Calculations on a C atom (in C12H29HfN3; bonded to H, N and C) of the adsorbed product of the step O-Hf(NEt2)3* + H → O-Hf(NEt2)2(NEtCHMe)* + H2 (earlier: Hf(NEt2)4 binds at O-H and loses NEt2 as HNEt2) on α-cristobalite SiO2(101) with 4.9 single silanols per nm² (coverage 0.61 per nm²) with PBEsol ΔSCF on r2SCAN+rVV10 geometries (remark: not checked against measurements; the product may have lower forms; about the mean of a spin-split line) yield a core-level C 1s binding-energy shift (relative to C bonded to 2 H, N and C in gaseous Hf(NEt2)4) of -0.66 eV.